| crystal | symmetry | theory | result |
|---|---|---|---|
| Ba₈Ni₂Rh | C2/m, monoclinic | r2SCAN | mean spins with what they induce (Ni) 0.24 μB |
| Sc2Co3Al9 | Cmcm | r2SCAN | resistivity times mean free path along worst axis 33.5 ×10⁻¹⁶ Ω m² |
| RbKRhF₆ | P3m1, trigonal | r2SCAN | electron mass (in the ab plane) 13 m_e |
| Ti₃TaC₂N₂ | R3̄m, rhombohedral | r2SCAN | nearest neighbours (Ti–N) 2.13 Å; nearest neighbours (Ti–C) 2.14 Å; nearest neighbours (Ta–C) 2.20 Å |